Calculated properties

According to r²SCAN+rVV10, the reaction Te-O + H2O → Te-OH + H-O of one molecule with one Te-O bond in TeO2 (amorphous) (product state for one 2.13 Å Te–O bond chosen for a low-energy transition state, attacked Te bonded to 4 O, leaving O bonded to 2 Te with a bond angle of 112°) (remark: a learned potential made the glass) has an interatomic distance from the attacked Te center to the leaving-group O of 2.87 Å, a separation between the Te under attack and the incoming molecule's O of 1.95 Å, a distance of the transferred hydrogen atom from the molecule's oxygen atom of 3.50 Å and a r(leaving O···transferred H) of 0.98 Å.